Calculated properties

Calculations on the InP(110)-supported Mn_5 cluster (bare support) (most stable isomer not lying flat on the surface) with r²SCAN+rVV10 (remark: an atom lies within the surface; the heaped form may be barely stable, or a saddle) yield a shortest Mn-Mn distance within the cluster of 2.80 Å, a shortest distance to a surface P atom of 2.42 Å, a net Bader charge on the cluster of 3.18 e, a net Hirshfeld spin moment on the cluster of 4.8 μB and an adhesion energy against the free cluster frozen in this shape (positive if bound) of 8.80 eV.

With r²SCAN+rVV10//rev-vdW-DF2, we obtain for SiF₂I₂ on a NiSi(010) surface terminated by both Ni and Si atoms (indexed with b < a < c) (remark: the same calculation in rev-vdW-DF2 missed its lab check on binding energies) a harmonic free energy of adsorption at 10 Pa (200 °C) of 0.62 eV, a harmonic free energy of adsorption at 10 Pa (300 °C) of 0.87 eV and a harmonic free energy of adsorption at 10 Pa (400 °C) of 1.12 eV.

Calculations on the tungsten–barium complex (W_Hf–Ba_Hf) in monoclinic HfO₂ (P2₁/c) (most stable configuration of each charge state) with r²SCAN (remark: not checked against measurements) yield a relaxation volume (charge -1, Fermi level at the valence band top) of 21.3 Å³ and a relaxation volume (charge -1, Fermi level at the conduction band bottom) of 20.4 Å³.

Calculations on a bilayer of H-MoSTe (Te-Mo-S from the bottom) on MoSe2 in AbA AbA stacking (sites lettered from the bottom, anions in capitals, strained to a common lattice) with rev-vdW-DF2 (remark: not checked against measurements) yield an electrostatic potential step (vacuum above minus below) of -1346.1 mV.

Calculations on one Br atom on free-standing monolayer H-phase MoS₂ with a single S → O substitution in the upper S layer with r²SCAN+rVV10 (remark: bonds of the sheet break open; new bonds form within the sheet; the atom probably desorbs more easily than it passes) yield a zero-point correction to the barrier to pass through the sheet from where it lands (from above) of 0.02 eV.

With harmonic transition-state theory on RPBE//rev-vdW-DF2, we obtain for SiH₃Cl* dissociation to SiH₃* + Cl* on the Co/Si termination of CoSi(100), EtCp-precovered at 1.9 nm⁻² (A = 1.56 nm²) (remark: it may split as it lands) a log10 of the forward rate constant in s⁻¹ (200 °C) of 7.1, a log10 of the forward rate constant in s⁻¹ (300 °C) of 8.1 and a log10 of the forward rate constant in s⁻¹ (400 °C) of 8.9.

With LAK ΔSCF on r²SCAN geometries, we obtain for an O atom (of a hydroxyl; neighbours In at 2.21 Å (which has 6 O), In at 2.22 Å (6 O), Ga at 2.23 Å (5 O); H at 0.965 Å; 0.96 Å from the defect) at interstitial H (charge +1; as a hydroxyl; nearest metals Ga at 2.6 Å, In at 2.7 Å, In at 2.7 Å, Ga at 3.0 Å and Zn at 3.4 Å) in amorphous-phase InGaZnO₄ (remark: a learned potential made the glass; includes a lasting rearrangement of the glass; without the cell's charged background, about 0.2 eV higher per unit of positive charge) a core-level O 1s binding-energy shift (relative to its element's mean in the defect-free film) of 1.22 eV.

With binary-encounter-Bethe (BEB) theory on Hartree-Fock orbitals with an ωB97M-V threshold, we obtain for gaseous V(OMe)3 (name: trimethoxovanadium) (remark: not checked against measurements; its ionization threshold is unsure) an electron-impact ionization rate coefficient (Maxwellian electrons, kT = 2 eV) of 3.2e-16 m³/s.

With RPBE//r²SCAN+rVV10, we obtain for the etch step (*Ge)2GeI2 + I(g) → (*Ge)GeI3 + *Ge• (I• breaking the Ge-Ge back bond; once the site has reacted with 1 HI) on Ge(100)-(2×1), with one H on each dimer atom (1.28 nm² cell) (remark: r2SCAN+rVV10 missed its lab check on barriers; a structure isn't fully relaxed; its electronic state is in doubt; semilocal DFT tends to lower or remove radicals' barriers; the saddle may be that of another motion) an activation barrier (from the adsorbed state) of 0.04 eV, a reverse barrier of 0.47 eV and an overall barrier (largest rise from any state to a later one) of 0.04 eV.

With optB86b-vdW on r²SCAN geometries, we obtain for Crᵢ migration in CoSi₂ (Fm3̄m) (remark: not checked against measurements) a migration barrier (in all three dimensions) of 3.11 eV and a solution energy at the highest saddle (against bulk Cr) of 2.72 eV.

Calculations on a Zn atom (bonded to 4 O; 3.30 Å from the defect) at an O vacancy (charge +2; the missing O was bonded to 2 Ga and 1 Zn; nearest metals Ga at 1.9 Å, Zn at 2.3 Å, Ga at 2.6 Å, Zn at 3.2 Å and Zn at 3.2 Å) in amorphous In-Ga-Zn oxide (In:Ga:Zn = 1:2:1) with LAK on r²SCAN geometries (remark: such values missed their lab check; a learned potential made the glass) yield a quadrupole coupling C_Q of ⁶⁷Zn of -8.5 MHz.

With PBEsol (partly with r²SCAN force constants) + T-matrix and Boltzmann transport, we obtain for interstitial Zn in zinc-blende InAs (F-43m) (charge +2, no free-carrier scattering, 1e20 defects/cm³) (remark: the same calculation in r2SCAN missed its lab check on dopants that give free carriers; the defect's scattering is probably a little low; the host's gap nearly or wholly closes in this functional) a reduction of the lattice thermal conductivity at 300 K of 39 % and an added thermal resistivity at 300 K of 31 m K/kW.

Calculations on a C atom (in C12H31AlN3; bonded to 2 H, N and C; C-N 1.45 Å, C-C 1.53 Å; one of 4 alike) of reacted Al(NEt2)3 (turned into C12H31AlN3 (with H from the slab, on O)) on (101) face of alpha-cristobalite SiO₂ carrying 4.9 hydroxyls per square nanometre as single silanols (adsorption density 0.61 nm⁻²) with HSE06 ΔSCF on r²SCAN+rVV10 geometries (remark: not checked against measurements; other products may be lower) yield a core-level C 1s binding-energy shift (relative to C bonded to 2 H, N and C in gaseous Al(NEt2)3) of 0.08 eV.

Calculations on the aqueous Zr(OH)F₂-OZr(OH)₃ + H₂O₂ reaction (Zr–O cleaved, etchant O–O bond preserved, ZrO₂ cluster model) (with 3 more explicit water molecules and 1 mol dm⁻³ etchant, entering group attaches to the metal first, not the most favourable route found) with ωB97M-V/SMD//B3LYP-D4 (remark: this method missed its lab check; the metal has fewer neighbors than in many solids, so may react far more easily than its film; the metal may hold too few waters; ωB97M-V's barriers on metals are below measured ones; forms with a further bridge, which can be much lower, were left out) yield a Gibbs energy barrier at 25 °C (largest rise from the reactants or any minimum reached first) of 77.6 kJ/mol.

Calculations on the bond-breaking step that turns adsorbed Hf(NH₃)F into adsorbed Hf(NH₂)F plus hydrogen adatom on Hf/N-terminated HfN(100) with r²SCAN+rVV10//rev-vdW-DF2 (remark: this method puts whole depositions too far uphill) yield a reaction energy (each species adsorbed separately) of -2.07 eV.

With harmonic transition-state theory on optB88-vdW//rev-vdW-DF2, we obtain for the Si₂H₆* → 2SiH₃* step on Si-terminated NiSi₂(111) + 15.6 Ni/nm² (A = 1.15 nm²) (remark: the same calculation in rev-vdW-DF2 missed its lab check on clean surfaces' barriers; the surface itself rearranges; an adsorbate has partly split) a log10 of the forward rate constant in s⁻¹ (200 °C) of 9.2, a log10 of the forward rate constant in s⁻¹ (300 °C) of 10.0 and a log10 of the forward rate constant in s⁻¹ (400 °C) of 10.5.

Calculations on near-interface H interstitial in the nitrided SiO₂/4H-SiC(112̄0) stack (4.9 Å deep in the amorphous SiO₂ measured from interface #2, number of bonds: 1 to O for charge +1 e, 1 to Si for charge -1 e) with HSE (remark: one site in one model; a metastable level; its depth differs with its charge; this method missed its lab check; includes rebonding) yield a vertical level above valence band of 4H-SiC (charge -1 to 0) of -0.23 eV, a relaxation energy after the vertical transition (charge -1 to 0) of 1.87 eV and a mass-weighted displacement ΔQ between the charge states (0/-1) of 6.0 amu^½ Å.

With LAK on r²SCAN geometries, we obtain for an O atom (bonded to 1 In and 2 Zn; 3.63 Å from the defect) at an O vacancy holding one H (charge +1; as H on metal; the missing O was bonded to 4 In; nearest metals In at 2.1 Å, In at 2.2 Å, In at 2.4 Å, In at 2.7 Å and Zn at 3.0 Å) in amorphous In-Ga-Zn oxide (In:Ga:Zn = 2:1:3) (remark: such values missed their lab check; a learned potential made the glass) a quadrupole coupling C_Q of ¹⁷O of 5.09 MHz.

With optB88-vdW on rev-vdW-DF2 geometries, we obtain for an ordered monolayer of the amine C10H6F17N (R-NH2 → RNH2*, R = 1H,1H,2H,2H-perfluorodecyl) on bare Re(0001) substrate (molecules packed at 3.81 per nm², 1 to a cell) (remark: this kind of calculation missed its lab check; such changes were mostly too negative; noisy by about 0.05 eV) a change in work function on coating of -1.44 eV.

With DD-PBE0 on HSE06 geometries, we obtain for the sulfur–arsenic complex (S_Si–As_Si) in c-Si (charge 0, spin 1/2, about Cs symmetry, nucleus: As with 3 Si at 2.37 Å, part of the defect, 4.01 Å from the atom with the most spin) (remark: the cell is far too small for this state) a quadrupole coupling eQVzz/h of ⁷⁵As of -96.0 MHz and a net spin on the atom (in its Voronoi cell) of 0.007 electrons.

Calculations on the removal of one surface atom as CF(g) on diamond(100)-(2×1), with one H on each dimer atom, after replacing 4.0 H per nm² by F (cell area 1.01 nm²) with r²SCAN+rVV10 (remark: not checked against measurements; an upper bound) yield a removal energy (at the easiest site found, with any ligands taken from the surface) of 9.21 eV.

Calculations on HCOOH adsorbed on bare β-Si3N4(0001) (coverage 0.67 per nm², intact) with ωB97M-V//r²SCAN+rVV10 (remark: not checked against measurements; the surface is metastable, as it has a lower form; at best metastable, as a reacted form is lower in r2SCAN+rVV10) yield an adsorption energy (negative if bound) of -2.85 eV.

With HSE, we obtain for the hydrogen–silicon complex (Hᵢ–Si_C) in 4H-SiC (at a hexagonal (h) C lattice site, total spin moment 0 μB in the +1 charge state and 1 μB in the 0 charge state, a metastable rather than ground state in the +1 charge state) (remark: one charge is never the lowest (negative U); such energies were too low in their lab check) a vertical photoionization energy (electron release from charge 0) of 2.06 eV and a vertical emission energy if radiative (hole capture at charge 0) of 1.08 eV.

Calculations on a near-interface Ga dangling bond with three N back-bonds at SiO₂ on both polar faces of GaN (0.7 Å into the GaN from interface 1, the Ga face, (0001), of GaN against SiO2, total charge 0, reaction: Ga-H + HF → Ga-F + H2) with r²SCAN (remark: one path at one site in one model; an end point may not be fully relaxed; not checked against measurements) yield a reaction energy from separated reactants to separated products of -0.80 eV.